We ran DFT-PBE on PtRbCsCl$_{6}$(110) (F$\bar{4}$3m) (7.4 Å slab) and found that its electron affinity (EA) is 4.61 eV.
We ran HSEsol on a freestanding sheet of As$_{4}$Se$_{3}$S$_{3}$ (remark: doubtful) and found that its electron affinity (EA) is 3.43 eV.
We ran PBE+D3(BJ) on AlGa$_{4}$P$_{4}$As(100) (Imm2) (3.9 Å slab) and found that its electron affinity (EA) is 3.83 eV.
When the (11-20) surface of Hg2SSe (P3m1) (4.3 Å film) is calculated with DFT-PBEsol, the electron affinity (EA) is 4.08 eV.
We ran DFT-PBE on Ga$_{2}$NP(11$\bar{2}$0) (P3m1) (3.6 Å slab) and found that its electron affinity (EA) is 3.15 eV.
When ZnMgO$_{2}$(110) (P4/mmm) (8.5 Å slab) is calculated with HSE06@PBE, the electron affinity (EA) is 2.88 eV.
When NaCl(001) (11.2 Å slab) is calculated with PBE0@PBE, the electron affinity (EA) is 0.99 eV. In experiments on NaCl (rock salt, Fm-3m), the electron affinity is 0.5 eV (single crystal, from lowering of Na work function at Na colloids in NaCl, photoconductivity versus photoemission threshold).
When alpha-PbMgNa$_{2}$(10$\bar{1}$0) (4.5 Å slab) is calculated with DFT (LDA), the electron affinity (EA) is 2.29 eV.
We ran DFT-PBEsol on B1 ZnO(001) (8.5 Å slab) and found that its electron affinity (EA) is 4.43 eV. In experiments on ZnO (P63mc), the electron affinity is 4.35 eV (approximate).
When GaAs(110) (12.1 Å slab) is calculated with HSE06@PBE, the electron affinity (EA) is 3.76 eV. In experiments on it, the electron affinity is 4.07 eV (single crystal, (110) face, photoelectric threshold minus gap).
We ran DFT-r2SCAN on a sheet of CrOCl (Pmmn) (1 layer) and found that its electron affinity (EA) is 4.92 eV.
When a freestanding sheet of SiS$_{2}$ (P4$_{2}$/nmc) (4-layer) is calculated with r²SCAN+D3(BJ), the electron affinity (EA) is 3.90 eV.